Calculated properties

Q: What does PBEsol on r²SCAN geometries give for the recoil ejection of Cl from the surface of initially bare Si(100), with buckled dimers (p(2×2)), then modified (added HCl: 1.7 per nm²) (kick along the outward normal to the Cl atom, which has 1 Cl-Si bond to the surface and is outermost, 1.18 nm² cell at 0 K) (remark: the same calculation in r2SCAN missed its lab check on differences between elements' cohesive energies)?
A: The vertical dissociation energy for removing a neutral chlorine atom at fixed geometry is 4.38 eV.

Q: What does rev-vdW-DF2//r²SCAN+rVV10 give for the etch step *Co + *I → CoI(g) (the Co is an adatom, and takes I from the terrace) on Co(0001) with 1.2 I/nm² on the terrace (0.84 nm² supercell) (remark: not checked against measurements; a higher saddle may lie on the way)?
A: The activation energy Ea is 0.18 eV and the barrier for the reverse step, starting from the adsorbed products is 0.02 eV.